Calculated properties

Task: estimate the LC-ωPBE result for Ba2LuFeO6 in Fm-3m (remark: not the ground state).
Answer: average volume per atom 13.2 Å^3/atom

Q: What does B1WC give for Ag2 Al2 S1 Se2 Te1 in C2 (+1% biaxial strain in (001), no Poisson relaxation)?
A: The computed E_gap is 2.15 eV.

Q: What does PBEsol give for Al2 Fe1 Ir2 Pd1 Ti2 in P-4m2 ((001) biaxial strain, ε = -1%)?
A: The net spin moment is 0.07 Bohr magnetons per atom.

Q: What does r2SCAN+rVV10 give for SnMgSe2 in P63mc (-0.8% uniaxial strain along [1-100])?
A: The E_strain is 0.176 meV atom⁻¹ and the tension-positive uniaxial stress is -0.256 GPa.

Q: What does LDA give for Ba2AuCu in Amm2?
A: The average DOS within approximately ±0.2 eV of the Fermi level is 0.727 states/eV per atom and the mean Fermi velocity ⟨vF⟩ is 4.293 10⁵ m/s.

Task: estimate the PET-MAD-S 1.6 (machine-learned potential) result for Cl6 K1 Pd1 Rb2 in I4/m.
Answer: average volume per atom 29.5 Å^3/atom

Task: estimate the HSE06 result for chalcopyrite CdSiAs2 in I-42d.
Answer: computed direct gap Eg,dir 1.424 eV
When it is measured, the band gap is 1.55 eV (chalcopyrite, at Γ).

Q: What does HSE06 give for Al2 As3 In2 P1 in P3m1 ((10-10) biaxial strain, ε = +1.2%) (remark: without LO-TO splitting)?
A: The highest Γ-point phonon frequency is 419 cm-1.